Computed values

wurtzite GaN, Fe_Ga–Mg_Ga center, charge 0, spin 2, about Cs symmetry, nucleus: N with 1 Fe at 1.93 Å and 3 Ga at 1.96 to 1.98 Å, 1.93 Å from the atom with the most spin by PBEsol on HSE06 geometries (remark: the sign means little, as η is near 1) -> quadrupole coupling eQVzz/h of ¹⁴N -0.59 MHz
wurtzite AlN (space group #186), Sc_Al–v_Al center, charge -1, spin 1, about Cs symmetry, nucleus: N with 4 Al at 1.89 to 1.90 Å, 2.91 Å from the atom with the most spin, mean of 2 alike by r2SCAN on HSE06 geometries -> quadrupole coupling eQVzz/h of ¹⁴N -0.05 MHz, net spin on the atom (in its Voronoi cell) 0.033 electrons
c-BN, Si_B–v_B center, charge -1, spin 1/2, about Cs symmetry, nucleus: N with 3 B at 1.47 to 1.48 Å, 2.8 Å from the atom with the most spin, mean of 2 alike by r2SCAN on HSE06 geometries -> quadrupole coupling eQVzz/h of ¹⁴N -2.94 MHz, net spin on the atom (in its Voronoi cell) 0.051 electrons